First-principles data

According to revPBE0, In2Ga2Se3Te (R3m) has a calculated E_g^dir of 1.826 eV.
At the r²SCAN level, Cu2SiO4 (No. 122) (+1.6% (001) biaxial strain) (remark: without LO-TO splitting) shows a highest-frequency Γ mode without LO–TO splitting of 903 cm⁻¹.
According to MACE-MPA-0 (machine-learned potential), Al3ScO6 (No. 148) has a formation enthalpy of -3.09 eV atom⁻¹.
According to HSE12s, Ba2Au4AlGaGe2 (C222) has a mean atomic volume of 23.3 Å³/atom.
At the r2SCAN-L level, Ta4Nb3 (No. 191) (-3.6% biaxial strain parallel to (0001), zero out-of-plane strain) shows an electronic density of states near the Fermi level (within about 0.2 eV) of 0.811 states/eV per atom, a strain energy of 70.65 meV per atom and a half-trace of the in-plane stress tensor (compression negative) of -18.30 GPa.
At the MACE-MPA-0+D3(BJ) (machine-learned potential) level, Y4AlGa3O12 (No. 2) shows a polycrystalline shear wave velocity of 3.958 km s⁻¹ and an elastic-constant Debye temperature T_D of 591.8 K.
According to GGA-PBEsol, Sn3SiO8 (No. 71) has a compression modulus of 205 GPa.
At the GGA-PBEsol level, hexagonal MnCoGe (P63/mmc) (+1.6% biaxial strain in the (10-10) plane) shows a mean atomic volume of 11.9 Å³/atom.